## N_O accompanied by added F near the interface of an a-SiO₂ layer on a-InGaZnO₄ (model #2), 1.5 Å into the amorphous InGaZnO4 from interface 1
HISS results
remark: one site in one model; includes a wider rearrangement of the stack; an unsure charge correction; the same calculation in HSE06 missed its lab check
+3/+2 trap level above the valence band edge of amorphous InGaZnO₄: 1.45 eV

## an O vacancy with added N near the interface of amorphous Al2O3 on amorphous InGaZnO4, 0.7 Å into the amorphous InGaZnO4 from interface 2
HISS results
remark: one site in one model; the glass itself may hold the carrier; the same calculation in HSE06 missed its lab check
+1/0 trap level above the valence band edge of amorphous InGaZnO₄: 2.57 eV
0/-1 trap level above the valence band edge of amorphous InGaZnO₄: 2.91 eV